## Ba4Zn2As2BiSb (Pm, no. 6)
HSE06 results
mixing energy relative to Ba2ZnAsSb and Ba2ZnAsBi in the P21/m structure: 0.782 meV/atom